r2SCAN meta-GGA gives the 119Sn Mössbauer spectrum of orthorhombic strontium tin germanide (Sr2SnGe) (No. 38) a δ(Sn) relative to CaSnO3 or SnO2 of 1.94 mm/s, a Sn quadrupole splitting of 1.81 mm/s, an EFG tensor eigenvalue V_zz for Sn of -20.5 ×10²¹ V/m² and an electric field gradient asymmetry η at the tin nucleus of 0.63. r2SCAN meta-GGA gives the 119Sn Mössbauer spectrum of Heusler LiNi2Sn a δ(Sn) relative to CaSnO3 or SnO2 of 1.38 mm/s and a Sn quadrupole splitting of 0.00 mm/s. r2SCAN meta-GGA predicts that the 119Sn Mössbauer spectrum of tetragonal LaRhIrSnP (No. 129) has a δ(Sn) relative to CaSnO3 or SnO2 of 1.72 mm/s, a Sn quadrupole splitting of 0.99 mm/s, an EFG tensor eigenvalue V_zz for Sn of -11.9 ×10²¹ V/m² and an electric field gradient asymmetry η at the tin nucleus of 0.00. r2SCAN meta-GGA predicts that the 119Sn Mössbauer spectrum of tetragonal intermetallic YNbSn (No. 129) has a δ(Sn) relative to CaSnO3 or SnO2 of 1.69 mm/s, a Sn quadrupole splitting of 0.15 mm/s, an EFG tensor eigenvalue V_zz for Sn of -1.83 ×10²¹ V/m² and an electric field gradient asymmetry η at the tin nucleus of 0.00. r2SCAN meta-GGA gives the 119Sn Mössbauer spectrum of hexagonal intermetallic Y3IrGa3Sn2 (No. 189) a δ(Sn) relative to CaSnO3 or SnO2 of 1.82 mm/s, a Sn quadrupole splitting of 1.49 mm/s, an EFG tensor eigenvalue V_zz for Sn of -18.0 ×10²¹ V/m² and an electric field gradient asymmetry η at the tin nucleus of 0.00. r2SCAN meta-GGA gives the 119Sn Mössbauer spectrum of orthorhombic intermetallic ScPt2Sn (No. 63) a δ(Sn) relative to CaSnO3 or SnO2 of 1.69 mm/s, a Sn quadrupole splitting of -1.07 mm/s, an EFG tensor eigenvalue V_zz for Sn of 13.0 ×10²¹ V/m² and an electric field gradient asymmetry η at the tin nucleus of 0.03. r2SCAN meta-GGA gives the 119Sn Mössbauer spectrum of tetragonal strontium iron tin oxide (Sr4FeSnO8) (No. 123) a δ(Sn) relative to CaSnO3 or SnO2 of 0.01 mm/s, a Sn quadrupole splitting of 0.03 mm/s, an EFG tensor eigenvalue V_zz for Sn of -0.31 ×10²¹ V/m² and an electric field gradient asymmetry η at the tin nucleus of 0.00. r2SCAN+rVV10 gives the 119Sn Mössbauer spectrum of Sn4GeTe5 (I4) a δ(Sn) relative to CaSnO3 or SnO2 of 3.46 mm/s, a Sn quadrupole splitting of 0.12 mm/s, an EFG tensor eigenvalue V_zz for Sn of -1.40 ×10²¹ V/m² and an electric field gradient asymmetry η at the tin nucleus of 0.55. r2SCAN meta-GGA predicts that the 119Sn Mössbauer spectrum of monoclinic copper scandium tin selenide (CuScSnSe3) (No. 12) has a δ(Sn) relative to CaSnO3 or SnO2 of 3.87 mm/s, a Sn quadrupole splitting of -0.55 mm/s, an EFG tensor eigenvalue V_zz for Sn of 6.50 ×10²¹ V/m² and an electric field gradient asymmetry η at the tin nucleus of 0.38. r2SCAN meta-GGA gives the 119Sn Mössbauer spectrum of monoclinic tin ruthenium sulfide (SnRuS) (No. 14) a δ(Sn) relative to CaSnO3 or SnO2 of 2.28 mm/s, a Sn quadrupole splitting of -2.48 mm/s, an EFG tensor eigenvalue V_zz for Sn of 29.6 ×10²¹ V/m² and an electric field gradient asymmetry η at the tin nucleus of 0.25. r2SCAN meta-GGA gives the 119Sn Mössbauer spectrum of trigonal strontium iron tin oxide (Sr3FeSn2O9) (No. 164) a δ(Sn) relative to CaSnO3 or SnO2 of 0.05 mm/s, a Sn quadrupole splitting of 0.11 mm/s, an EFG tensor eigenvalue V_zz for Sn of -1.37 ×10²¹ V/m² and an electric field gradient asymmetry η at the tin nucleus of 0.00. r2SCAN+rVV10 gives the 119Sn Mössbauer spectrum of monoclinic cesium neptunium tin selenide (Cs2Np2SnSe6) (No. 12) a δ(Sn) relative to CaSnO3 or SnO2 of 3.83 mm/s, a Sn quadrupole splitting of 0.13 mm/s, an EFG tensor eigenvalue V_zz for Sn of -1.54 ×10²¹ V/m² and an electric field gradient asymmetry η at the tin nucleus of 0.39. r2SCAN meta-GGA predicts that the 119Sn Mössbauer spectrum of hexagonal intermetallic URhSn (No. 189) has a δ(Sn) relative to CaSnO3 or SnO2 of 1.71 mm/s and a Sn quadrupole splitting of -0.77 mm/s. r2SCAN meta-GGA predicts that the 119Sn Mössbauer spectrum of orthorhombic silver scandium tin sulfide (AgScSnS3) (No. 62) has a δ(Sn) relative to CaSnO3 or SnO2 of 3.64 mm/s, a Sn quadrupole splitting of 0.78 mm/s, an EFG tensor eigenvalue V_zz for Sn of -9.27 ×10²¹ V/m² and an electric field gradient asymmetry η at the tin nucleus of 0.28. r2SCAN+rVV10 predicts that the 119Sn Mössbauer spectrum of trigonal Cs3SnGe2Br9 (No. 164) has a δ(Sn) relative to CaSnO3 or SnO2 of 3.94 mm/s, a Sn quadrupole splitting of 0.01 mm/s, an EFG tensor eigenvalue V_zz for Sn of -0.165 ×10²¹ V/m² and an electric field gradient asymmetry η at the tin nucleus of 0.00. r2SCAN meta-GGA predicts that the 119Sn Mössbauer spectrum of Sr2SnS3F2 (Pnma) has a δ(Sn) relative to CaSnO3 or SnO2 of 1.36 mm/s, a Sn quadrupole splitting of 1.51 mm/s, an EFG tensor eigenvalue V_zz for Sn of -17.9 ×10²¹ V/m² and an electric field gradient asymmetry η at the tin nucleus of 0.30. r2SCAN+rVV10 predicts that the 119Sn Mössbauer spectrum of orthorhombic Sr2SnSeS3 (No. 40) has a δ(Sn) relative to CaSnO3 or SnO2 of 1.35 mm/s, a Sn quadrupole splitting of -0.32 mm/s, an EFG tensor eigenvalue V_zz for Sn of 3.80 ×10²¹ V/m² and an electric field gradient asymmetry η at the tin nucleus of 0.19. r2SCAN meta-GGA predicts that the 119Sn Mössbauer spectrum of orthorhombic intermetallic La12Al5Sn (No. 71) has a δ(Sn) relative to CaSnO3 or SnO2 of 1.83 mm/s, a Sn quadrupole splitting of 0.68 mm/s, an EFG tensor eigenvalue V_zz for Sn of -7.28 ×10²¹ V/m² and an electric field gradient asymmetry η at the tin nucleus of 0.90. r2SCAN meta-GGA gives the 119Sn Mössbauer spectrum of monoclinic SnGe(PO4)2 (No. 12) a δ(Sn) relative to CaSnO3 or SnO2 of 4.67 mm/s, a Sn quadrupole splitting of 0.70 mm/s, an EFG tensor eigenvalue V_zz for Sn of -8.18 ×10²¹ V/m² and an electric field gradient asymmetry η at the tin nucleus of 0.41. r2SCAN meta-GGA gives the 119Sn Mössbauer spectrum of Ca2CuIn6Sn2 (P4/mmm) a δ(Sn) relative to CaSnO3 or SnO2 of 2.45 mm/s, a Sn quadrupole splitting of -1.50 mm/s, an EFG tensor eigenvalue V_zz for Sn of 18.1 ×10²¹ V/m² and an electric field gradient asymmetry η at the tin nucleus of 0.00. r2SCAN+rVV10 predicts that the 119Sn Mössbauer spectrum of monoclinic yttrium tin sulfide (Y5SnS5) (No. 12) has a δ(Sn) relative to CaSnO3 or SnO2 of 1.97 mm/s, a Sn quadrupole splitting of -0.18 mm/s, an EFG tensor eigenvalue V_zz for Sn of 1.92 ×10²¹ V/m² and an electric field gradient asymmetry η at the tin nucleus of 0.84. r2SCAN meta-GGA gives the 119Sn Mössbauer spectrum of trigonal intermetallic Ti10CuSn6 (No. 162) a δ(Sn) relative to CaSnO3 or SnO2 of 1.69 mm/s. r2SCAN meta-GGA gives the 119Sn Mössbauer spectrum of monoclinic strontium tin silicide (SrSnSi) (No. 12) a δ(Sn) relative to CaSnO3 or SnO2 of 2.03 mm/s, a Sn quadrupole splitting of 1.26 mm/s, an EFG tensor eigenvalue V_zz for Sn of -15.2 ×10²¹ V/m² and an electric field gradient asymmetry η at the tin nucleus of 0.08. r2SCAN+rVV10 predicts that the 119Sn Mössbauer spectrum of cubic CsSnBr3 (No. 221) has a δ(Sn) relative to CaSnO3 or SnO2 of 4.00 mm/s and a Sn quadrupole splitting of 0.00 mm/s. r2SCAN+rVV10 predicts that the 119Sn Mössbauer spectrum of BaZnSn2S6 (C2/c) has a δ(Sn) relative to CaSnO3 or SnO2 of 1.36 mm/s, a Sn quadrupole splitting of -1.48 mm/s, an EFG tensor eigenvalue V_zz for Sn of 15.7 ×10²¹ V/m² and an electric field gradient asymmetry η at the tin nucleus of 0.94. r2SCAN meta-GGA predicts that the 119Sn Mössbauer spectrum of Ag2SnGeS4 (Ama2) has a δ(Sn) relative to CaSnO3 or SnO2 of 3.72 mm/s, a Sn quadrupole splitting of -0.49 mm/s, an EFG tensor eigenvalue V_zz for Sn of 5.65 ×10²¹ V/m² and an electric field gradient asymmetry η at the tin nucleus of 0.57. r2SCAN meta-GGA predicts that the 119Sn Mössbauer spectrum of HfMoSn (I4mm) has a δ(Sn) relative to CaSnO3 or SnO2 of 1.58 mm/s, a Sn quadrupole splitting of 0.50 mm/s, an EFG tensor eigenvalue V_zz for Sn of -6.08 ×10²¹ V/m² and an electric field gradient asymmetry η at the tin nucleus of 0.00. r2SCAN+rVV10 gives the 119Sn Mössbauer spectrum of rhombohedral magnesium tin bromide (Mg3SnBr8) (No. 166) a δ(Sn) relative to CaSnO3 or SnO2 of 4.32 mm/s, a Sn quadrupole splitting of -0.20 mm/s, an EFG tensor eigenvalue V_zz for Sn of 2.36 ×10²¹ V/m² and an electric field gradient asymmetry η at the tin nucleus of 0.00. r2SCAN+rVV10 predicts that the 119Sn Mössbauer spectrum of orthorhombic thallium indium tin chloride (Tl2InSn2Cl7) (No. 44) has a δ(Sn) relative to CaSnO3 or SnO2 of 3.79 mm/s, a Sn quadrupole splitting of 1.15 mm/s, an EFG tensor eigenvalue V_zz for Sn of -13.7 ×10²¹ V/m² and an electric field gradient asymmetry η at the tin nucleus of 0.26. r2SCAN+rVV10 gives the 119Sn Mössbauer spectrum of hexagonal tin tantalum niobium telluride (Sn2TaNbTe4) (No. 187) a δ(Sn) relative to CaSnO3 or SnO2 of 3.15 mm/s, a Sn quadrupole splitting of -0.82 mm/s, an EFG tensor eigenvalue V_zz for Sn of 9.89 ×10²¹ V/m² and an electric field gradient asymmetry η at the tin nucleus of 0.00. r2SCAN meta-GGA gives the 119Sn Mössbauer spectrum of hexagonal intermetallic Ir2HfSn (No. 194) a δ(Sn) relative to CaSnO3 or SnO2 of 1.35 mm/s, a Sn quadrupole splitting of -1.21 mm/s, an EFG tensor eigenvalue V_zz for Sn of 14.5 ×10²¹ V/m² and an electric field gradient asymmetry η at the tin nucleus of 0.00. r2SCAN+rVV10 gives the 119Sn Mössbauer spectrum of monoclinic mercury indium tin iodide (HgIn2SnI4) (No. 12) a δ(Sn) relative to CaSnO3 or SnO2 of 4.00 mm/s, a Sn quadrupole splitting of -0.09 mm/s, an EFG tensor eigenvalue V_zz for Sn of 0.98 ×10²¹ V/m² and an electric field gradient asymmetry η at the tin nucleus of 0.90.